Computed values

| formula | symmetry | theory | density of electronic states g(E) within roughly 0.4 eV on either side of the Fermi level [states/eV per atom] |
|---|---|---|---|
| triclinic nickel antimonide Ni$_5$Sb$_2$ | P$\bar{1}$, triclinic | HISS | 0.423 |